| Formula | Case | Functional | Remark | Result |
|---|---|---|---|---|
| dehydrated a-SiO₂ (1.4 free OH nm⁻², strained and exposed Si) | reaction O-H* + RuCp2 → O-Ru(C5H5)* + CpH (RuCp2 = bis(cyclopentadienyl)ruthenium), 1.45 nm² supercell, gas pressure 10 Pa | transition-state theory on ωB97M-V//r²SCAN+rVV10 | r2SCAN+rVV10 missed its lab check on sticking probabilities; one patch of a glass that a learned potential made; the slab has a lower form | Arrhenius E_a of the reaction from the adsorbed state at 250 °C 2.19 eV; log10 of the surface reaction rate constant relative to the adsorbed state, k in s⁻¹, T = 250 °C -9.0; decadic logarithm of the reverse reaction rate constant, k in s⁻¹, at 250 °C 6.3; log10 of the reaction probability at 250 °C -18.9 |
| clean, unfunctionalized surface of amorphous HfO₂ | reaction Ru(tmm)(CO)3 → Ru(tmm)(CO)2* + CO (Ru(tmm)(CO)3 = tricarbonyl(trimethylenemethane)ruthenium) at a full inhibitor layer of aniline (bound by aniline → C6H6N* + H*; 1.7 per nm²), less one molecule per cell,, 1.19 nm² supercell, gas pressure 10 Pa | transition-state theory on ωB97M-V//r²SCAN+rVV10 | not checked against measurements; one patch of a glass that a learned potential made; the reference layer relaxed to a lower form; with estimated vibrations | Arrhenius E_a of the reaction from the adsorbed state at 250 °C 1.17 eV; log10 of the surface reaction rate constant relative to the adsorbed state, k in s⁻¹, T = 250 °C 1.8; decadic logarithm of the reverse reaction rate constant, k in s⁻¹, at 250 °C 8.2; E_a,des of the gaseous product at 250 °C (Arrhenius) 0.33 eV; decadic logarithm of the rate constant for release of the gaseous product from the surface in s⁻¹ at 250 °C 11.8; log10 of the reaction probability at 250 °C -5.7 |
| bare Cu(111) | reaction [C6H6N]* + HfCp2Me2 → Me* + [C6H6N]Hf(C5H5)2Me (HfCp2Me2 = bis(cyclopentadienyl)dimethylhafnium) at a full inhibitor layer of aniline (bound by aniline → C6H6N* + ½ H2; 5.4 per nm²), less one molecule per cell,, 1.48 nm² cell, gas at 10 Pa | transition-state theory on rev-vdW-DF2//r²SCAN+rVV10 | not checked against measurements; a surface atom is drawn up, over an unknown barrier; an inhibitor lifts off the surface, over an unknown barrier; from a constrained structure, not a true saddle; with estimated vibrations | Arrhenius E_a of the reaction from the adsorbed state at 250 °C 1.46 eV; log10 of the surface reaction rate constant relative to the adsorbed state, k in s⁻¹, T = 250 °C -2.1; decadic logarithm of the reverse reaction rate constant, k in s⁻¹, at 250 °C 5.5; log10 of the reaction probability at 250 °C -16.1 |
| bare TiN(100) | reaction Ru(tmm)(CO)3 → Ru(tmm)(CO)2* + CO* (Ru(tmm)(CO)3 = tricarbonyl(trimethylenemethane)ruthenium) at a full inhibitor layer of iodoethane (bound by EtI → C2H5* + I*; 1.7 per nm²), less one molecule per cell,, 1.78 nm² cell, gas at 10 Pa | transition-state theory on rev-vdW-DF2//r²SCAN+rVV10 | not checked against measurements; an unconfirmed saddle; its electronic state is in doubt; with estimated vibrations | Arrhenius E_a of the reaction from the adsorbed state at 250 °C 0.76 eV; log10 of the surface reaction rate constant relative to the adsorbed state, k in s⁻¹, T = 250 °C 5.8; decadic logarithm of the reverse reaction rate constant, k in s⁻¹, at 250 °C -0.4; base-10 logarithm of the per-site forward rate in s⁻¹ at 250 °C, assuming no reverse reaction -0.8 |
| bare W(110) | reaction HfCl4 → HfCl3* + Cl* at a full inhibitor layer of imidazole (bound by imidazole → C3H3N2* + ½ H2; 6.1 per nm²), less one molecule per cell,, 1.48 nm² cell, gas at 10 Pa | transition-state theory on optB88-vdW//r²SCAN+rVV10 | not checked against measurements; an unconfirmed saddle; the inhibitors move aside, over an unknown barrier; with estimated vibrations | Arrhenius E_a of the reaction from the adsorbed state at 250 °C 0.32 eV; log10 of the surface reaction rate constant relative to the adsorbed state, k in s⁻¹, T = 250 °C 10.0; decadic logarithm of the reverse reaction rate constant, k in s⁻¹, at 250 °C 10.2; base-10 logarithm of the per-site forward rate in s⁻¹ at 250 °C, assuming no reverse reaction 4.1 |
| amorphous Al2O3 with 7.2 OH per nm², carrying the product of O-H* + MoCp2H2 → O-MoH2(C5H5)* + CpH | reaction MoH2(C5H5)* + H2 → MoH3(C5H5)* + H* (with that H on an atom that held the fragment), 1.11 nm² supercell, gas pressure 10 Pa | transition-state theory on ωB97M-V//r²SCAN+rVV10 | not checked against measurements; one patch of a glass that a learned potential made; the slab has a lower form | Arrhenius E_a of the reaction from the adsorbed state at 250 °C 1.17 eV; log10 of the surface reaction rate constant relative to the adsorbed state, k in s⁻¹, T = 250 °C -1.0; decadic logarithm of the reverse reaction rate constant, k in s⁻¹, at 250 °C 7.7; base-10 logarithm of the per-site forward rate in s⁻¹ at 250 °C, assuming no reverse reaction -8.2 |
| bare ruthenium(0001) | reaction C3H7O* + H2O → iPrOH + OH* at a full inhibitor layer of isopropanol (bound by iPrOH → C3H7O* + ½ H2; 3.8 per nm²), 1.57 nm² supercell, gas pressure 10 Pa | transition-state theory on rev-vdW-DF2//r²SCAN+rVV10 | r2SCAN+rVV10 missed its lab check on layers' densities and losses; a lower path may exist; a structure isn't fully relaxed; includes a rearrangement of the surface | Arrhenius E_a of the reaction from the adsorbed state at 250 °C 0.63 eV; log10 of the surface reaction rate constant relative to the adsorbed state, k in s⁻¹, T = 250 °C 7.1 |
| amorphous Si₃N₄ slab terminated by F (4.3 per nm²) and NH (4.3 per nm²) | reaction N-H* + RuCp2 → N-Ru(C5H5)* + CpH (RuCp2 = bis(cyclopentadienyl)ruthenium), 1.16 nm² supercell, gas pressure 10 Pa | transition-state theory on rev-vdW-DF2//r²SCAN+rVV10 | this method missed its lab check on sticking probabilities; a higher saddle may lie on the way; its edge-sharing tetrahedra may be unusually reactive; one patch of a glass that a learned potential made; the slab has a lower form | Arrhenius E_a of the reaction from the adsorbed state at 250 °C 2.29 eV; log10 of the surface reaction rate constant relative to the adsorbed state, k in s⁻¹, T = 250 °C -9.2; decadic logarithm of the reverse reaction rate constant, k in s⁻¹, at 250 °C 4.8; base-10 logarithm of the per-site forward rate in s⁻¹ at 250 °C, assuming no reverse reaction -16.9 |